First-principles data

r2SCAN run on LaMg11Pd [C2/m] finished: colour CIELAB (L*) = 88, colour CIELAB (a*) = 1, colour CIELAB (b*) = 4, colour CIELAB (C*) = 4
r2SCAN+rVV10 run on Rb3TlTe4 [Immm] finished: distance to the next valence band = 0.01 eV
r2SCAN run on orthorhombic intermetallic Hf₅ZrFe₆ [Cmmm, orthorhombic] finished: states at the Fermi level per eV per atom of its element (Hf 5d) = 0.20, states at the Fermi level per eV per atom of its element (Zr 4d) = 0.21, states at the Fermi level per eV per atom of its element (Fe 3d) = 0.32
r2SCAN+U run on Li5WBr8 [Cmmm] finished: formation energy = -1.43 eV/atom
r2SCAN run on tetragonal intermetallic ScTaAl [P4/nmm, tetragonal] finished: nearest neighbours (Ta–Al) = 2.81 Å, nearest neighbours (Sc–Al) = 2.88 Å
r2SCAN+rVV10 run on Cs2CeAg2Te4 [C2/m] finished: electrons per atom (filled shells, Cs 5p) = 6.0, band centre from the valence band top (filled shells, Cs 5p) = -8.85 eV, electrons per atom (filled shells, Ag 4d) = 9.9, band centre from the valence band top (filled shells, Ag 4d) = -4.00 eV, electrons per atom (filled shells, Ce 5d) = 2.2, electrons per atom (filled shells, Ce 4f) = 1.1
r2SCAN+rVV10 run on monoclinic intermetallic SrCaNi [P2₁/m, monoclinic] finished: mean Bader basin volume (Sr) = 30.1 Å³, mean Bader basin volume (Ca) = 35.3 Å³, mean Bader basin volume (Ni) = 34.5 Å³
r2SCAN run on orthorhombic intermetallic Mg₂ZnSn₂ [Ibam, orthorhombic] finished: mean Bader basin volume (Mg) = 7.7 Å³, mean Bader basin volume (Zn) = 20.6 Å³, mean Bader basin volume (Sn) = 39.2 Å³
r2SCAN run on monoclinic intermetallic In₅Sn [C2/m, monoclinic] finished: elastic constant (C44) = 4.7 GPa, elastic constant (C55) = 8.0 GPa, elastic constant (C66) = 16.8 GPa, elastic constant (C15) = -3.2 GPa, elastic constant (C25) = -5.2 GPa, elastic constant (C35) = 8.1 GPa
r2SCAN run on CaNi [Cmcm] finished: states at the Fermi level per eV per atom of its element (Ca 3d) = 0.21, states at the Fermi level per eV per atom of its element (Ni 3d) = 0.48
r2SCAN run on La2IrSi3 [P6/mmm] finished: interband ε2 (3 eV) = 13, interband ε2 (5 eV) = 9.6
r2SCAN run on tetragonal intermetallic ZrNi₂Rh [P4/mmm, tetragonal] finished: net magnetic moment = 0.15 μB/atom